DFT results

compound  system  method  remark  C_Q (e²qQ/h) of ¹⁷O [MHz]
amorphous InGaZnO4 of low density (5.24 g/cm³)  O atom (bonded to 1 In, 1 Ga and 2 Zn at 1.80 to 2.34 Å), defect-free, quenched sample 5  HSE06 on r2SCAN geometries  such values missed their lab check; a learned potential made the glass; the sign means little, as η is near 1  3.57